{"compound": "germanium (100) (clean p(2×2) asymmetric-dimer starting surface, HCl uptake 4.7 nm⁻²)", "system": "recoil ejection of Cl from the surface, outermost Cl coordinated to 1 Ge of the surface, one run after a 4.224 eV kick straight out along the normal, lateral cell area 1.28 nm², 0 K", "method": "r2SCAN molecular dynamics", "peak retarding force on the recoiling chlorine atom [eV/Å]": 2.32, "Cl rise at F_max [Å]": 0.59, "emission angle with respect to the normal at the moment the chlorine escapes the surface [degrees]": 14, "in-plane kinetic energy of Cl on leaving the surface [eV]": 0.03, "slab kinetic energy as the Cl atom clears the surface [eV]": 0.23, "greatest atomic displacement in the substrate at the instant the recoiling Cl escapes [Å]": 0.85}